Simulation summary

- ordered CdSe0.5S0.5 (P-4m2), uniaxial strain ∥ [100]: +1%: DFT (PBE) mean electron effective mass 0.09 electron masses
- Lu4AlNbO10 (Cc), -3.6% biaxial strain in the (100) plane, other dimensions held: DFT (r2SCAN) (remark: doubtful) mean electron effective mass 5.16 electron masses
- KBaZrNbO6 (F-43m): DFT (r2SCAN) mean electron effective mass 0.52 electron masses
- ScInSi2O7 (C2), under 12 GPa: mBJ mean electron effective mass 0.81 electron masses
- Si2C3 (I-4m2), uniaxial strain ∥ [001]: +2.4%: DFT (PBEsol) mean electron effective mass 0.37 electron masses
- LuScSi2O7 (C2), +0.8% biaxial strain in the (010) plane: DFT (PBE) mean electron effective mass 2.47 electron masses
- Pb2SnTiO6 (P4mm), uniaxial strain ∥ [110]: +2.4%: DFT (PBE) mean electron effective mass 0.54 electron masses
- YNbO4 (P2_1/c), uniaxial strain ∥ [001]: +2.4%: revPBE (remark: doubtful: the differences between the cells may be largely numerical noise or rounding) mean electron effective mass 0.70 electron masses
- Sc2InAlN4 (Pmmm), at 10 GPa: DFT (PBEsol) mean electron effective mass 0.26 electron masses
- MoTe4Br (P-1), at 2 GPa: PBE+D3(BJ) (remark: doubtful) mean electron effective mass 0.28 electron masses
- CSiO4 (P21): SCAN mean electron effective mass 0.57 electron masses
- Sr2YSbO6 (Fm-3m): DFT (PBEsol) mean electron effective mass 0.36 electron masses
- KMgYN2 (P-4m2): revPBE+SOC mean electron effective mass 0.34 electron masses
- CaSO4 (F-43m), +2% [111] uniaxial strain, lateral dimensions fixed: RPBE mean electron effective mass 0.70 electron masses
- GeSi13 (R3m): GFN1-xTB (tight binding) mean electron effective mass 0.35 electron masses
- 2H-WSe2: DFT-LDA mean electron effective mass 0.43 electron masses
- NaLiTaNbO6 (R3), +3.6% uniaxial strain along [0001]: DFT (PBE) (remark: doubtful) mean electron effective mass 2.84 electron masses
- MgSc2S4 (Fd-3m): rVV10 mean electron effective mass 0.52 electron masses
- ordered In0.75Ga0.25Te (I422), biaxially strained by +4.5% in the (001) plane, cell otherwise fixed: DFT (PBE) mean electron effective mass 0.32 electron masses
- Zn7SSe6 (Imm2): DFT (PBEsol) mean electron effective mass 0.10 electron masses
- Al4Se3S (P3m1): PBE+D3(BJ) mean electron effective mass 0.76 electron masses
- SnTe, 2D form: GLLB-SC (remark: doubtful) mean electron effective mass 0.09 electron masses
- LiTlSn2As4 (I-4), under 3 GPa: DFT (PBE) (remark: doubtful: the gap is so narrow that the bands may be inverted) mean electron effective mass 0.03 electron masses
- ordered GaSe0.5S0.5, 2D form, -0.5% in-plane biaxial strain: DFT (PBE) mean electron effective mass 0.19 electron masses
- WMoTe4 (P-3m1), +2% biaxial strain in the (0001) plane: rev-vdW-DF2 (remark: doubtful) mean electron effective mass 0.78 electron masses
- Na2ZrMoO6 (R3): DFT (PBEsol) (remark: doubtful) mean electron effective mass 0.81 electron masses
- Sc2AlN3 (R3): DFT-LDA mean electron effective mass 0.60 electron masses
- InGaSSe, 2D form, -1% in-plane biaxial strain: MS2 mean electron effective mass 0.22 electron masses
- Sc2TaNbO8 (I-4), (001)-plane biaxial strain: -3%: r2SCAN+D3(BJ)-ATM mean electron effective mass 3.11 electron masses
- In3GaS4 (P3m1): DFT-LDA mean electron effective mass 0.12 electron masses
- ordered ZnS0.5Te0.5 (P3m1): DFT (PBEsol) mean electron effective mass 0.11 electron masses
- HfGeO4 (I41/a), +6.75% shear strain between [100] and [001]: mBJ (remark: doubtful) mean electron effective mass 0.89 electron masses